{"compound": "monoclinic hafnium oxide", "space_group": "P21/c, No. 14", "system": "Au_Hf center, total spin moment of 0 μB in the -3 charge state and 1 μB in the -4 charge state", "method": "HSE06 hybrid DFT", "remark": "it has rearranged away from the named sites; one charge is never the lowest (negative U); such energies were too low in their lab check", "vertical photoionization energy (electron release from charge -4) [eV]": 2.18}